Computed values

crystal	symmetry	case	theory	remark	result
AgYS2	P2_12_12_1, orthorhombic	-	PET-OMat-S (machine-learned potential)	-	modulus of rigidity (Hill average) 26.09 GPa; aggregate Young's modulus Y (VRH) 68.71 GPa; νH 0.317; longitudinal acoustic velocity (polycrystalline average) 4.475 km s⁻¹; isotropic aggregate VS 2.318 km s⁻¹; Debye characteristic temperature from elastic data 274.4 K
Ba3S2Se	P-3m1, trigonal	-	PBEsol	without LO-TO splitting	highest Γ-point phonon frequency 228 cm^-1
CrSbF6	R-3, rhombohedral	[1-100]–[0001] shear strain: +3%	HSE06	-	net magnetic moment μ 0.38 Bohr magnetons per atom
TaPtAl	F-43m	-	BEEF-vdW	-	mean atomic volume 18.7 Å³/atom